DFT results

Task: estimate the PBEsol ΔSCF on r2SCAN geometries result for a Hf atom (bonded to 8 O at 2.09 to 2.38 Å; 3.0 Å into the amorphous HfO2 from the electrode's outer plane) in a stack of amorphous HfO<sub>2</sub> sandwiched between W(110) electrodes with 6.2 additional O atoms/nm² (remark: atoms' shifts narrowly missed their lab check; one small model of the interface; the stack has a lower, rebuilt form; a final state screened by an electron from the metal, up to 1 eV under the poorly screened one; the oxide's binding energies are probably too high).
Answer: Hf 4f chemical shift with respect to HfF<sub>4</sub> vapour (solid's binding energy from the Fermi level, vapour's from the vacuum level) -8.19 eV

Task: estimate the PBEsol ΔSCF on r2SCAN geometries result for a Hf atom (bonded to 5 O at 1.94 to 2.27 Å and 1 F at 2.20 Å; bonded to the added F; 3.0 Å into the monoclinic HfO2(010) from the electrode's outer plane) at F on O's site (2.0 Å into the monoclinic HfO2(010) from the electrode's outer plane) in a stack of monoclinic HfO2(010) between TiN(001) electrodes with 3.7 more O per nm² (remark: atoms' shifts narrowly missed their lab check; one small model of the interface; a final state screened by an electron from the metal, up to 1 eV under the poorly screened one; the oxide's binding energies are probably too high).
Answer: Hf 4f chemical shift with respect to HfF<sub>4</sub> vapour (solid's binding energy from the Fermi level, vapour's from the vacuum level) -8.42 eV

Task: estimate the LAK ΔSCF on r2SCAN geometries result for a Hf atom (bonded to 7 O at 2.01 to 2.71 Å and 1 N at 2.63 Å; 2.8 Å into the amorphous HfO2 from the electrode's outer plane) in a stack of amorphous HfO<sub>2</sub> layer between (001)-oriented TaN electrodes (remark: atoms' shifts narrowly missed their lab check; one small model of the interface; a final state screened by an electron from the metal, up to 1 eV under the poorly screened one; the oxide's binding energies are probably too high).
Answer: Hf 4f chemical shift with respect to HfF<sub>4</sub> vapour (solid's binding energy from the Fermi level, vapour's from the vacuum level) -7.56 eV